First-principles data

hexagonal La2O2Se (P6_3/mmc, #194), 300 K by r2SCAN → median mean free path of heat-carrying phonons 38 nm, median velocity of the phonons responsible for heat conduction 2.5 km/s, κ-weighted median phonon relaxation time 15 ps
hexagonal VYO3 (P6_3cm, #185), 300 K by r2SCAN+U → median mean free path of heat-carrying phonons 70 nm, median velocity of the phonons responsible for heat conduction 3.8 km/s, κ-weighted median phonon relaxation time 16 ps